First-principles data

r2SCAN+rVV10//rev-vdW-DF2 predicts that the Langmuir–Hinshelwood step Al(CH3)3F* + MoF5* → Al(CH3)2F* + Mo(CH3)F5* on Mo(321) (remark: this method puts whole depositions too far uphill; a bond is so stretched that an adsorbate may be little more than its pieces) has a ΔE_rxn (species adsorbed separately) of 0.25 eV.
optB88-vdW//rev-vdW-DF2 predicts that the reaction Ru(cymene)(chd)* + O* → Ru(cymene)* + cyclo[CH(O)CH2CH2CHCHCH]* on Ru(10-15) (chd: 1,3-cyclohexadiene, cymene: p-cymene) (remark: this method puts whole depositions too far uphill) has a ΔE_rxn (species adsorbed separately) of 0.48 eV.